Formula & Case & Theory & Remark & Atomic-sphere magnetic moment of the NH₃ group at t = 134.8 fs [μ_B] \\
\hline
GaN(0001) with 0.75 ML NH₂ and 0.25 ML NH₃ on top Ga sites & recoil ejection of NH3 from the surface, 2.521 eV center-of-mass recoil of NH₃ along the outward normal, with its N atom 0.55 Å below the highest atom and 1 N-Ga bond to the substrate, cell area 1.05 nm², T = 0 K, one trajectory & r2SCAN molecular dynamics & may be off, as the trajectory didn't conserve energy well & 0.00 \\